Computed values

Compound, Symmetry, Functional, Bulk/shear modulus ratio, Longitudinal sound velocity [km s⁻¹], Transverse acoustic velocity [km s⁻¹], Average sound speed v_avg [km s⁻¹], Debye temp. [K], Minimum lattice contribution to the thermal conductivity [W/(m·K)]
VZr11O24, "P1, No. 1", r2SCAN+U, 2.33, 7.52, 3.93, 4.39, 576, 1.7